Computed values

crystal  case  theory  remark  Fermi level at the -1/-2 charge-state crossover, relative to the monolayer WS2 VBM [eV]
an S vacancy near the interface of amorphous HfO2 on monolayer WS2  1.5 Å into the monolayer WS2 from interface 1  r²SCAN+rVV10  one site in one model; one charge is only metastable; the same calculation in HSE06 missed its lab check  1.92